| Compound | Space group | Case | Method | Remark | Result |
|---|---|---|---|---|---|
| TiN(111) with a full O layer on the sites of the next N layer and one third of the O terminated by H, versus amorphous SiO$_{2}$ (4.1 OH/nm²) | - | initial uptake of (cyclopentadienyl)trimethoxohafnium with no inhibitor, precursor at 10 Pa | transition-state theory on rev-vdW-DF2//r2SCAN+rVV10 (no better than guessing on published processes) | this method missed its lab check on sticking probabilities; first steps on ideal surfaces, not a film's selectivity; one patch of a glass that a learned potential made; the slab has a lower form; this approach missed its lab check on selectivity; uptake on oxidised TiN may be too high | decades of uptake selectivity, oxidised TiN over SiO$_{2}$, at 150 °C 0.0; decades of uptake selectivity, oxidised TiN over SiO$_{2}$, at 250 °C 0.3; decades of uptake selectivity, oxidised TiN over SiO$_{2}$, at 350 °C 1.6 |
| reaction Ni(CH3CH(CH2)CH3)Cl* → Ni(CH3C(CH2)CH3)Cl* + H* on Al/Ni-terminated NiAl(110) | - | - | harmonic transition-state theory on optB88-vdW//rev-vdW-DF2 | the same calculation in rev-vdW-DF2 missed its lab check on barriers; the barrier may be too low, as DFT didn't follow the whole path | log10 of the forward rate constant in s⁻¹ at 200 °C 8.9; log10 of the forward rate constant in s⁻¹ at 300 °C 9.6; log10 of the forward rate constant in s⁻¹ at 400 °C 10.1; log₁₀(k_−1/s⁻¹), reverse step, per site with θ = 1 for each reacting adsorbate, T = 300 °C 6.3 |
| alpha-phase Al$_{2}$O$_{3}$ with a clean exposed (0001) plane | - | ordered monolayer of the thiol C11H24S (R-SH → RS* + H*, R = undecyl, H* on a surface anion), 5.11 molecules per nm², 1 per cell | BEEF-vdW on rev-vdW-DF2 geometries | this kind of calculation missed its lab check; such changes were mostly too negative | ΔWF upon coating (vacuum-level offset, band bending not included) 0.63 eV |
| NiSi | Pnma | P trapped at a vacancy of Ni, P next to 5 Ni and 3 Si, one Si atom moved from its own site to a site of Ni | DFT (r2SCAN) | not checked against measurements | ZPE-uncorrected E$_{bind}$(P_i–vacancy) with attraction taken as positive 1.96 eV; E$_{bind}$(P_i–vacancy) incl. ZPE (attraction positive) 1.96 eV |
| pristine W(110) | - | ordered monolayer of the thiol C11H24S (R-SH → RS* + ½ H2, R = undecyl), 4.72 molecules per nm², 1 per cell | BEEF-vdW on rev-vdW-DF2 geometries | not checked against measurements | per-molecule reaction energy ΔE$_{r}$ (from the uncoated surface and gaseous reactant, ΔE$_{r}$ < 0 favorable) -2.73 eV; bare-surface work function Φ$_{0}$ 5.07 eV |
| polar orthorhombic HfO$_{2}$ (space group Pca2_1) with 12.5% of the cations replaced by Lu and 12.5% by Nb | - | stress-free, one quasi-random Hf24Lu4Nb4O64 cell, single domain, axis 1 the long one and 3 along the polarization as counted from fluorite | r2SCAN+rVV10 | - | clamped-ion term e33^(0) 0.63 C m⁻²; internal-relaxation part of the piezoelectric stress coefficient e33 -2.10 C m⁻²; clamped-ion elastic constant C33 443 GPa |
| adlayer of IrCp on Ir(211) | - | 1.82 nm² cell | rev-vdW-DF2 | not checked against measurements; a forced packing, past saturation | mean reaction energy per adsorbate for forming the adlayer from Ir(s), CH$_{4}$(g) and H$_{2}$(g), at 4.9 nm⁻² 5.33 eV |
| the reaction CH2CH* → C2H2* + H* on Co/Si-terminated CoSi(100) | - | - | r2SCAN+rVV10//rev-vdW-DF2 | not checked against measurements; the slab's lower magnetic state isn't used | energy change of the surface reaction, each species adsorbed on its own 0.84 eV |
| gas-phase reaction Si(nBu)Cl3 → SiCl3 + nBu | - | - | a collision-limit estimate on ωB97M-V//PBE0-D3(BJ) | not checked against measurements | log10 of the upper-bound first-order rate constant (s⁻¹) in the high-pressure limit at 200 °C -22.5; log10 of the upper-bound first-order rate constant (s⁻¹) in the high-pressure limit at 300 °C -15.0; log10 of the upper-bound first-order rate constant (s⁻¹) in the high-pressure limit at 400 °C -9.7 |
| reaction Ti(N(CH3)2)2(NH3)Cl2* → Ti(N(CH3)2)2Cl2* + NH3* on N/Ti-terminated TiN(100) | - | - | r2SCAN+rVV10//rev-vdW-DF2 | the same calculation in rev-vdW-DF2 missed its lab check | activation energy (E$_{a}$) relative to the adsorbed reactant state 1.33 eV |
| gas-phase reaction Ga(OMe) → Ga + OMe | - | - | a collision-limit estimate on r2SCAN-D4//PBE0-D3(BJ) | not checked against measurements | log10 of the upper-bound first-order rate constant (s⁻¹) in the high-pressure limit at 200 °C -26.5; log10 of the upper-bound first-order rate constant (s⁻¹) in the high-pressure limit at 300 °C -19.1; log10 of the upper-bound first-order rate constant (s⁻¹) in the high-pressure limit at 400 °C -13.9 |
| amorphous In-Ga-Zn oxide (In:Ga:Zn = 1:2:1) | - | O atom (bonded to 2 In and 2 Zn; 3.56 Å from the defect) at an O vacancy holding one H (charge +1; as H on metal; the missing O was bonded to 1 In, 1 Ga and 1 Zn; nearest metals Ga at 1.7 Å, Zn at 1.9 Å, In at 2.9 Å, Zn at 3.5 Å and Ga at 3.5 Å) | LAK on r2SCAN geometries | such values missed their lab check; a learned potential made the glass; includes a lasting rearrangement of the glass | oxygen-17 quadrupolar coupling C_Q 1.45 MHz |